DFT results

At the DFT (PBEsol) level, the band of the bend of OH bonded to Hf and Si (one mode per cell) at the reacting site before the step O-HfBr3* + H → O-HfBr2* + HBr (earlier: HfBr4 binds at O-H and loses Br as HBr) on α-cristobalite SiO2(101) with a single-silanol density of 4.9 nm⁻² (1.6 nm² surface cell) (remark: not checked against measurements) shows an absolute IR intensity A per cell (E-field perpendicular to the surface) of 110 km/mol.
At the DFT (PBEsol) level, the band of the Si-Cl stretch of Cl bonded to Si (one mode per cell) at the reacting site before the step Cl* + H* → HCl(g) (with one atom from each of two neighbouring top atoms that aren't dimerised (SiH-Cl and SiH-H); each site atom also has an outer H) on Si(001)-2×1 with all other surface sites capped by H (2.4 nm² surface cell) (remark: not checked against measurements; rough, from few k-points) shows a sum of the two in-plane components of the infrared intensity per cell of 8.0 km/mol.